Calculated properties

PBEsol predicts that Sn3SeTe2 (P-3m1) (-2.25% biaxial strain in the (0001) plane, other dimensions held) has an average distance from each atom to its closest neighbor of 3.019 Å, a shortest center-to-vertex distance in the Te coordination polyhedron of 3.086 Å and a first-shell Te bond distance (max.) of 3.090 Å. PBE gives spinel cadmium indium selenide (Fd-3m) (ε = +2.4% along [111], all other strain components zero) an average distance from each atom to its closest neighbor of 2.746 Å, a shortest center-to-vertex distance in the In coordination polyhedron of 2.801 Å and a first-shell In bond distance (max.) of 2.810 Å. PBEsol gives Li2PbSi (P6_3/mmc) (with the lattice vectors of Mg2PbSi) an average distance from each atom to its closest neighbor of 2.912 Å and a ⟨d_NN⟩ (Li site, 11-fold coordination) of 3.207 Å. PBEsol predicts that WC-type niobium(III) nitride (ε_biax = +2.25% in the (0001) plane, all other strains zero) has an average distance from each atom to its closest neighbor of 2.244 Å, a shortest center-to-vertex distance in the Nb coordination polyhedron of 2.244 Å and a first-shell Nb bond distance (max.) of 2.244 Å. PBEsol gives GeSi9 (R3m) (+1.6% uniaxial strain along [0001], other dimensions held) an average distance from each atom to its closest neighbor of 2.371 Å, a shortest center-to-vertex distance in the Ge coordination polyhedron of 2.385 Å and a first-shell Ge bond distance (max.) of 2.427 Å. PBEsol gives a two-dimensional (2D) nanosheet of GeAsSe (isotropic in-plane strain of +1%) an average distance from each atom to its closest neighbor of 2.405 Å, a thickness between the outermost atoms of 3.390 Å, a shortest center-to-vertex distance in the Se coordination polyhedron of 2.371 Å and a first-shell Se bond distance (max.) of 2.390 Å. PBEsol predicts that MnTe (manganese monotelluride) (P6_3/mmc) (ε_biax = +1.5% in the (11-20) plane, all other strains zero) has an average distance from each atom to its closest neighbor of 2.804 Å, a shortest center-to-vertex distance in the Te coordination polyhedron of 2.804 Å and a first-shell Te bond distance (max.) of 2.819 Å. PBEsol gives Tl2SnPbI6 (P4/mmm) (on the lattice of Cs2SnPbI6) an average distance from each atom to its closest neighbor of 3.340 Å and a ⟨d_NN⟩ (Tl site, 12-fold coordination) of 4.384 Å. LDA predicts that a sheet of HfZrS3Se has an average distance from each atom to its closest neighbor of 2.532 Å, a thickness between the outermost atoms of 3.048 Å, a lattice parameter a of 3.605 Å, a lattice parameter b of 6.246 Å and a ⟨d_NN⟩ (Zr site, 6-fold coordination) of 2.567 Å. LDA predicts that HgCd4S4Se (I-4m2) (with the lattice vectors of PbCd4S4Se) has an average distance from each atom to its closest neighbor of 2.559 Å and a ⟨d_NN⟩ (Hg site, 4-fold coordination) of 2.569 Å. PBE+D3(BJ) gives HfZrTiS6 (P3m1) (with the lattice vectors of HfZrTiSe6) an average distance from each atom to its closest neighbor of 2.534 Å and a ⟨d_NN⟩ (S site, 3-fold coordination) of 2.534 Å. PBE+D3(BJ) predicts that Sb2SeTe2 (R-3m) (with the lattice vectors of Ga2SeTe2) has an average distance from each atom to its closest neighbor of 2.835 Å and a ⟨d_NN⟩ (Sb site, 6-fold coordination) of 2.841 Å. PBE predicts that MnAs2O6 (P-31m) (-2.4% uniaxial strain along [11-20], other dimensions held) has an average distance from each atom to its closest neighbor of 1.887 Å, a shortest center-to-vertex distance in the As coordination polyhedron of 1.846 Å and a first-shell As bond distance (max.) of 1.863 Å. PBE gives NbTiN (Pmn2_1) (with the lattice vectors of HfTiN) an average distance from each atom to its closest neighbor of 2.155 Å and a ⟨d_NN⟩ (Nb site, 3-fold coordination) of 2.212 Å. PBE gives HfZrNb2N4 (Pmmm) (ε_biax = +2.25% in the (100) plane, all other strains zero) an average distance from each atom to its closest neighbor of 2.263 Å, a shortest center-to-vertex distance in the Zr coordination polyhedron of 2.298 Å and a first-shell Zr bond distance (max.) of 2.303 Å. PBEsol predicts that W3Nb4 (R-3m) (with the lattice vectors of W3Mo4) has an average distance from each atom to its closest neighbor of 2.666 Å and a ⟨d_NN⟩ (Nb site, 12-fold coordination) of 2.843 Å. PBEsol predicts that beta-lithium aluminide (ε_biax = +2% in the (111) plane, all other strains zero) has an average distance from each atom to its closest neighbor of 2.734 Å, a shortest center-to-vertex distance in the Al coordination polyhedron of 2.739 Å and a first-shell Al bond distance (max.) of 2.785 Å. r2SCAN predicts that a two-dimensional (2D) nanosheet of InF (indium(I) fluoride) has an average distance from each atom to its closest neighbor of 2.304 Å, a thickness between the outermost atoms of 3.173 Å, a lattice parameter a of 4.558 Å, a lattice parameter b of 5.751 Å and a ⟨d_NN⟩ (In site, 5-fold coordination) of 2.693 Å. PBEsol predicts that CdSb2TiS6 (R3) (with the lattice vectors of MgSb2TiS6) has an average distance from each atom to its closest neighbor of 2.470 Å and a ⟨d_NN⟩ (Cd site, 6-fold coordination) of 2.674 Å. PBEsol predicts that HfMoN2 (P-6m2) (shear strain of +0.75% between the [11-20] and [0001] directions) has an average distance from each atom to its closest neighbor of 2.183 Å, a shortest center-to-vertex distance in the Hf coordination polyhedron of 2.283 Å and a first-shell Hf bond distance (max.) of 2.300 Å. PBE predicts that ScPdC2 (P4/nmm) (with the lattice vectors of ScAgC2) has an average distance from each atom to its closest neighbor of 1.829 Å and a ⟨d_NN⟩ (Pd site, 8-fold coordination) of 2.446 Å. r2SCAN gives NaHSO4 (sodium bisulphate) (P2_1/c) (shear strain of +1.2% between the [100] and [010] directions) an average distance from each atom to its closest neighbor of 1.449 Å, a shortest center-to-vertex distance in the H coordination polyhedron of 1.003 Å and a first-shell H bond distance (max.) of 1.004 Å. PBEsol gives a sheet of AgC12 an average distance from each atom to its closest neighbor of 1.563 Å, a thickness between the outermost atoms of 5.978 Å, a lattice parameter a of 4.256 Å and a ⟨d_NN⟩ (Ag site, 30-fold coordination) of 3.823 Å. PBEsol gives a two-dimensional (2D) nanosheet of FeS (iron monosulfide) (uniaxial strain of -1.5% in the sheet plane, transverse to the shortest primitive vector) an average distance from each atom to its closest neighbor of 2.149 Å, a thickness between the outermost atoms of 2.451 Å, a shortest center-to-vertex distance in the S coordination polyhedron of 2.149 Å, a first-shell S bond distance (max.) of 2.161 Å and a transverse in-plane strain ε_trans of 0.982 %. PBEsol gives B2 PdIn (ε = -1.5% along [001], all other strain components zero) an average distance from each atom to its closest neighbor of 2.800 Å, a shortest center-to-vertex distance in the Pd coordination polyhedron of 2.800 Å and a first-shell Pd bond distance (max.) of 2.800 Å. PBEsol gives LaBiAl2O6 (I-42m) (with the lattice vectors of LaYAl2O6) an average distance from each atom to its closest neighbor of 1.997 Å and a ⟨d_NN⟩ (Bi site, 8-fold coordination) of 2.533 Å. r2SCAN gives Ir4Pd4GeSi7 (Pm) (+4.5% shear strain between [010] and [001]) an average distance from each atom to its closest neighbor of 2.405 Å, a shortest center-to-vertex distance in the Pd coordination polyhedron of 2.409 Å and a first-shell Pd bond distance (max.) of 3.038 Å. PBE gives TaGe2 (tantalum digermanide) (Pnma) (with the lattice vectors of MoGe2) an average distance from each atom to its closest neighbor of 2.589 Å and a ⟨d_NN⟩ (Ta site, 9-fold coordination) of 2.693 Å. PBE gives HgZnBiBr (P3m1) (with the lattice vectors of HgZnBiI) (remark: doubtful) an average distance from each atom to its closest neighbor of 2.767 Å. PBEsol gives Mg2GeSiO6 (Cc) (ε_biax = +2.4% in the (010) plane, all other strains zero) an average distance from each atom to its closest neighbor of 1.766 Å, a shortest center-to-vertex distance in the Mg coordination polyhedron of 2.033 Å and a first-shell Mg bond distance (max.) of 2.564 Å. PBE predicts that FeCuIr4Se8 (F-43m) (ε = +1% along [001], all other strain components zero) (remark: not the ground state) has an average distance from each atom to its closest neighbor of 2.477 Å, a shortest center-to-vertex distance in the Se coordination polyhedron of 2.458 Å and a first-shell Se bond distance (max.) of 2.532 Å. PBE predicts that Ti2CuAl (Pmmm) (shear strain of +4.5% between the [001] and [100] directions) has an average distance from each atom to its closest neighbor of 2.659 Å, a shortest center-to-vertex distance in the Ti coordination polyhedron of 2.635 Å and a first-shell Ti bond distance (max.) of 2.910 Å.